Simulation summary

Q: What does r2SCAN-D4/SMD//B3LYP-D4 give for Zr–O bond cleavage by F⁻ in the zirconium silicate cluster model Zr(OH)3-OSi(OH)3 in aqueous solution (3 further explicit waters, etchant at 1 mol/L, a path on which the metal first binds the new group) (remark: this method missed its lab check; includes the metal's uptake of water; the metal may hold too few waters; forms with a further bridge, which can be much lower, were left out)?
A: The Gibbs free energy of the reactant complex relative to the separated reactants at 25 °C is -46.7 kJ/mol, the Gibbs free energy change at 25 °C from the separated reactants to transition state 1 (Zr-F bond-forming step) is -10.0 kJ/mol, the free-energy difference at 25 °C (first intermediate, with the bond intact and a non-water entering group attached to the metal, minus separated reactants) is -66.6 kJ/mol, the G(TS2, 2 H transfers) − G(separated reactants) at 25 °C is -38.5 kJ/mol, the second-intermediate free energy referenced to the free reactants (bond not yet broken, entering group other than water bonded to the metal, 25 °C) is -41.8 kJ/mol and the TS3 free energy vs. free reactants (Zr-O bond rupture, 25 °C) is -22.4 kJ/mol.

Q: What does LC-ωPBE-D3(BJ)/SMD//B3LYP-D4 give for the aqueous cleavage of the Si-O bond of SiF3-OPO(OH)2 (a cluster model of phosphosilicate glass) by HF with H3O⁺ (3 further explicit waters, etchant at 1 mol/L, its parts already together, associative path) (remark: this method missed its lab check)?
A: The Gibbs free energy of the reactant complex relative to the separated reactants at 25 °C is 5.9 kJ/mol, the Gibbs free energy of the first transition state (Si-F bond formation and H transfer) relative to the separated reactants at 25 °C is 22.8 kJ/mol, the Gibbs energy change from the separated reactants to the first intermediate (adduct) at 25 °C is -25.2 kJ/mol, the ΔG‡(TS2) with respect to the separated reactants for Si–O bond formation at 25 °C is -15.1 kJ/mol, the G_rel of intermediate 2 (adduct, 25 °C, reference: reactants at infinite separation) is -32.7 kJ/mol and the TS3 free energy vs. free reactants (Si-O bond rupture, 25 °C) is -6.3 kJ/mol.